First-principles data

* the gas-phase dissociative ionization e⁻ + BMe2(OH) → BMe(OH) + CH3⁺ + 2 e⁻: PBE0-D3(BJ)//ωB97X-D3(BJ) (remark: not checked against measurements) thermochemical threshold energy at 0 K 14.28 eV
* gas-phase dissociative electron attachment e⁻ + GeHEt3 → GeEt3⁻ + H: B2GP-PLYP-D3(BJ)//ωB97X-D3(BJ) (remark: not checked against measurements) thermochemical threshold energy at 0 K 2.30 eV
* gas-phase dissociative electron attachment e⁻ + SiCp → Si⁻ + Cp: r2SCAN-D4//ωB97X-D3(BJ) (remark: not checked against measurements) thermochemical threshold energy at 0 K 1.53 eV
* NH2⁺ + Mg + 2e⁻ fragmentation channel of gas-phase Mg(NH2) under electron ionization: CCSD(T)//ωB97X-D3(BJ) (remark: not checked against measurements) thermochemical threshold energy at 0 K 13.05 eV
* dissociative attachment (e + Cu(OH) → OH⁻ + Cu, gas phase): r2SCAN-D4//ωB97X-D3(BJ) (remark: not checked against measurements) thermochemical threshold energy at 0 K 1.54 eV
* gas-phase ion-pair formation e⁻ + CH2OMe → OCH3⁺ (rearranged) + CH2⁻ + e⁻, parent molecule: methoxymethyl radical: CCSD(T)//ωB97X-D3(BJ) (remark: not checked against measurements) thermochemical threshold energy at 0 K 10.65 eV
* gas-phase ion-pair formation e⁻ + TiCl4(NCMe) → TiCl4⁻ + MeCN⁺ + e⁻, NCMe: acetonitrile: r2SCAN-D4//ωB97X-D3(BJ) (remark: not checked against measurements) thermochemical threshold energy at 0 K 9.62 eV
* appearance of F⁺ from gaseous CHF2CHF2 under electron impact (co-products: CHF2CHF + 2 e⁻), parent molecule: 1,1,2,2-tetrafluoroethane: ωB97M-V//ωB97X-D3(BJ) thermochemical threshold energy at 0 K 22.52 eV
* dissociative electron attachment to gas-phase CrF producing Cr⁻ and F: PBE0-D3(BJ)//ωB97X-D3(BJ) (remark: not checked against measurements) thermochemical threshold energy at 0 K 4.44 eV
* the gas-phase dissociative ionization e⁻ + SiEt(NMe2) → Si(NMe2) + C2H5⁺ + 2 e⁻: ωB97M-V//ωB97X-D3(BJ) (remark: not checked against measurements) thermochemical threshold energy at 0 K 10.93 eV
* appearance of I⁺ from gaseous SnI2 under electron impact (co-products: SnI + 2 e⁻): B2GP-PLYP-D3(BJ)//ωB97X-D3(BJ) (remark: not checked against measurements) thermochemical threshold energy at 0 K 12.97 eV
* the gas-phase dissociative electron attachment e⁻ + InBr2I → InBrI⁻ + Br: CCSD(T)//ωB97X-D3(BJ) (remark: not checked against measurements) thermochemical threshold energy at 0 K -0.21 eV